Simulation summary

Crystal	Symmetry	Method	Root-mean-square Fermi velocity [10⁵ m/s]	Ratio of the highest to the lowest plasma frequency
NaMo6Se2S6	R-3	r2SCAN	1.74	1.02